Simulation summary

compound	space group	system	theory	ballistic conductance per area (across the (001) plane) [×10¹⁵ S/m²]	ballistic conductance per area (across the (100) plane) [×10¹⁵ S/m²]	ballistic conductance per area (across the (110) plane) [×10¹⁵ S/m²]	ballistic conductance per area (across the (101) plane) [×10¹⁵ S/m²]	ballistic conductance per area (across the (111) plane) [×10¹⁵ S/m²]
Ag1 Hf2	I4/mmm, no. 139	r2SCAN structure	r2SCAN meta-GGA	0.314	0.380	0.379	0.373	0.377